Simulation summary

Calculations on Hg5Te6Zn (P31m) with hybrid DFT (HSE06) (remark: doubtful: it includes the strain energy of another functional's geometry) yield an energy of mixing from ZnTe and HgTe in the P63mc structure of 2.097 meV/atom.